Computed values

* Ge3Sc2Se3Te3 in C2/m, no. 12, -0.8% uniaxial strain along [001]: DFT (PBE) (remark: doubtful: the gap is so narrow that the bands may be inverted) electron effective mass 0.59 m0
* Hf5SiN8 in F-43m: DFT (PBE) electron effective mass 1.25 m0
* CdAl2O4 in Fd-3m, on the lattice of ZnAl2O4: DFT (r2SCAN) electron effective mass 0.38 m0
* ordered Pb3Mg0.5Zn0.5Se4 in P2/m, no. 10: DFT (PBE) (remark: doubtful: the gap is so narrow that the bands may be inverted) electron effective mass 0.22 m0
* scandium indium aluminum oxide ScIn2AlO6 in Cm, no. 8, +2% biaxial strain in the (010) plane: DFT-LDA electron effective mass 0.32 m0
* barium titanium tin oxide Ba2TiSnO6 in Amm2, no. 38: GLLB-SC electron effective mass 0.44 m0
* barium aluminum hafnium oxide BaAl2HfO6 in P4/mmm, no. 123: DFT (PBEsol) electron effective mass 0.52 m0
* ordered AlAs0.5Sb0.5 in P3m1, no. 156, -1% uniaxial strain along [0001]: PBE+D3(BJ) electron effective mass 0.11 m0
* ordered Hf0.25Ti0.75O2 in Pm, no. 6, -1% biaxial strain in the (001) plane: GFN1-xTB (tight binding) (remark: doubtful: it relaxed to a cell whose proportions differ from the given one's by over 8%) electron effective mass 2.81 m0
* HfZrGe2O8 in I-4, +2.25% biaxial strain in the (100) plane: DFT (PBEsol) electron effective mass 0.77 m0
* moganite (SiO2) in C2/c, +2% uniaxial strain along [001], other dimensions held: mBJ electron effective mass 0.57 m0 [lab value: SiO2 (amorphous): electron mass 0.5 m_e (film, tunnelling effective mass, thermally grown thin oxide, Fowler-Nordheim tunnelling)]
* strontium bismuth copper sulfide SrBiCuS3 in Cmcm, no. 63: revPBE (remark: doubtful) electron effective mass 0.37 m0
* ordered W0.5Mo0.5Te2 in P-3m1, no. 164, -0.8% biaxial strain in the (0001) plane: rev-vdW-DF2 electron effective mass 0.46 m0
* ordered Hf0.5Zr0.5O2 in Pmmn, no. 59, +0.8% biaxial strain in the (001) plane: DFT (PBE) electron effective mass 0.94 m0
* lithium silver chloride LiAg3Cl4 in C2/m, no. 12: GFN1-xTB (tight binding) (remark: doubtful: it relaxed to a cell whose proportions differ from the given one's by over 8%) electron effective mass 1.07 m0
* indium gallium aluminum nitride InGa2Al3N6 in Cm, no. 8, +2.4% biaxial strain in the (010) plane, other dimensions held: PBE+D3 electron effective mass 0.20 m0